Simulation summary

Within DFT (PBEsol), Ti2Ni2Sn in P42/mnm is found to have an E_form of -0.54 eV atom⁻¹.